Calculations on a Mg substitutional on Sm in rhombohedral RbSmO2 (No. 166) (in the growth that favours it most) with r²SCAN with HSE06 band edges (remark: further charges may be stable) yield a formation energy with the Fermi level at midgap of 0.79 eV.